{"formula": "wurtzite-structure GaN containing 25 at.% zinc and 8.33 at.% tungsten relative to total cations", "case": "zero stress, single Ga32Zn12W4N48 SQS, homogeneous polarization switching via the nonpolar h-BN-like phase", "xc": "r²SCAN+rVV10", "remark": "an electronic state is unsure", "V/N_cation at the transition state [Å³]": 22.85, "c/a ratio at the transition state": 1.418}
{"formula": "polar orthorhombic (Pca21) ZrO2 with Y on 9.38% of the cation sites and V on 9.38% of the cation sites", "case": "cell relaxed to zero stress, single Zr26Y3V3O64 SQS, lowest-energy polarization inversion path found with no imposed uniformity, 32 f.u.", "xc": "r²SCAN+rVV10", "remark": "the polar phase is strongly distorted", "V/N_cation at the transition state [Å³]": 34.41, "calculated energy gap (at the transition state) [eV]": 2.38}
{"formula": "orthorhombic antipolar Hf0.75Zr0.25O2 (space group No. 61, Pbca) containing calcium on 3.12% of its cation sites and charge-balancing oxygen vacancies on 1.56% of its O sites", "case": "relaxed lattice parameters and positions (zero stress), one Hf23Zr8CaO63 SQS, no configurational averaging", "xc": "r²SCAN+rVV10", "cell volume normalised by the number of cation sites [Å³]": 33.28}
{"formula": "Ce-doped polar orthorhombic ZrO2 (Pca2₁) with Ce on 12.5% of cation sites", "case": "-2% biaxial strain relative to the polar phase's (001) plane, lowest-energy orientation for this phase, one Zr28Ce4O64 SQS cell", "xc": "r²SCAN+rVV10", "cell volume normalised by the number of cation sites [Å³]": 34.73, "mean in-plane stress (tensile positive) [GPa]": -1.5}
{"formula": "polar orthorhombic (Pca21) ZrO2 with Sc on 9.38% of the cation sites and V on 9.38% of the cation sites", "case": "σ = 0, Zr26Sc3V3O64 SQS (one configuration), homogeneous P reversal through Pbcm, O anions traversing the metal planes", "xc": "r²SCAN+rVV10", "V/N_cation at the transition state [Å³]": 32.43, "calculated energy gap (at the transition state) [eV]": 2.13}
{"formula": "zb-GaN:Li,Ti with Li on 8.33% and Ti on 16.7% of cation sites", "case": "relaxed lattice parameters and positions (zero stress), one Ga36Ti8Li4N48 SQS, no configurational averaging", "xc": "r²SCAN+rVV10", "cell volume normalised by the number of cation sites [Å³]": 22.96}
{"formula": "polar Pca2₁ phase of HfO2 with 6.25 cat.% Sc and compensating vacancies on 1.56% of O sites", "case": "(111) layer under equibiaxial strain of +2%, one Hf30Sc2O63 special quasi-random cell, domain-wall-free switching through Pbcm with oxygen displaced across the cation layers", "xc": "r²SCAN+rVV10", "V/N_cation at the transition state [Å³]": 33.35, "calculated energy gap (at the transition state) [eV]": 3.85}
{"formula": "polar Pca2₁ phase of Hf0.25Zr0.75O2 with 6.25 cat.% La and compensating vacancies on 1.56% of O sites", "case": "σ = 0, Zr23Hf7La2O63 SQS (one configuration), homogeneous P reversal through Pbcm, O anions traversing the metal planes", "xc": "r²SCAN+rVV10", "V/N_cation at the transition state [Å³]": 33.68, "calculated energy gap (at the transition state) [eV]": 3.96}
{"formula": "polar orthorhombic Pca21 phase of HfO2 codoped with nitrogen on 1.56% and hydrogen on 1.56% of the anion sites", "case": "σ = 0, Hf32O62NH cell, uniform +P → tetragonal → −P switching", "xc": "r²SCAN+rVV10", "V/N_cation at the transition state [Å³]": 33.09, "calculated energy gap (at the transition state) [eV]": 4.69}
{"formula": "tetragonal (P42/nmc) HfO2 with Ho on 12.5% of the cation sites and compensating vacancies on 3.12% of the O sites", "case": "stress-free, one quasi-random Hf28Ho4O62 cell", "xc": "r²SCAN+rVV10", "remark": "the tetragonal cell is distorted, and is tetragonal only on average", "cell volume normalised by the number of cation sites [Å³]": 33.37}
{"formula": "layered hexagonal (held flat) Al0.75Sc0.25N with Si on 4.17% of the cation sites and C on 4.17% of the anion sites", "case": "stress-free, one quasi-random Al34Sc12Si2C2N46 cell", "xc": "r²SCAN+rVV10", "cell volume normalised by the number of cation sites [Å³]": 21.21, "c/a lattice parameter ratio": 1.260}
{"formula": "Zn-doped wurtzite BeO with Zn on 4.17% of cation sites", "case": "zero stress, single Be46Zn2O48 SQS, homogeneous polarization switching via the nonpolar h-BN-like phase", "xc": "r²SCAN+rVV10", "V/N_cation at the transition state [Å³]": 16.37, "c/a ratio at the transition state": 1.896, "calculated energy gap (at the transition state) [eV]": 6.20}
{"formula": "orthorhombic antipolar HfO2 (space group No. 61, Pbca) containing lanthanum on 6.25% of its cation sites and charge-balancing oxygen vacancies on 1.56% of its O sites", "case": "-1% biaxial strain relative to the polar phase's (001) plane, lowest-energy orientation for this phase, one Hf30La2O63 SQS cell", "xc": "r²SCAN+rVV10", "cell volume normalised by the number of cation sites [Å³]": 33.28, "mean in-plane stress (tensile positive) [GPa]": -3.0}
{"formula": "wurtzite-structure AlN containing 16.7 at.% zinc and 16.7 at.% silicon relative to total cations", "case": "(0001) thin film, +2% epitaxial strain, one Al32Zn8Si8N48 SQS supercell, lowest unconstrained path found for ferroelectric switching of 48 f.u.", "xc": "r²SCAN+rVV10", "V/N_cation at the transition state [Å³]": 21.60, "c/a ratio at the transition state": 1.581, "calculated energy gap (at the transition state) [eV]": 2.81}
{"formula": "Mg/Si co-substituted Al0.67Sc0.33N in the layered hexagonal phase, kept flat, with cation-site fractions of 4.17% and 4.17%, respectively", "case": "relaxed lattice parameters and positions (zero stress), one Al28Sc16Si2Mg2N48 SQS, no configurational averaging", "xc": "r²SCAN+rVV10", "cell volume normalised by the number of cation sites [Å³]": 21.84, "c/a lattice parameter ratio": 1.241}
{"formula": "polar orthorhombic (Pca21) HfO2 with Y on 6.25% of the cation sites and compensating vacancies on 1.56% of the O sites", "case": "clamped to the polar phase's (001) plane at 0% biaxial strain, in its own lowest orientation, one quasi-random Hf30Y2O63 cell", "xc": "r²SCAN+rVV10", "cell volume normalised by the number of cation sites [Å³]": 33.49, "mean in-plane stress (tensile positive) [GPa]": 0.1}